DFT results

compound, space group, system, theory, density of states within about 0.2 eV of the Fermi level [states/eV per atom]
Hf2N3Ti2, C2/m, "(0 0 1) surface plane, 10.1 Å film", r²SCAN, 0.476
MoN3Zr2, C2/m, "(1 0 0) surface plane, 11.4 Å film", BEEF-vdW, 0.384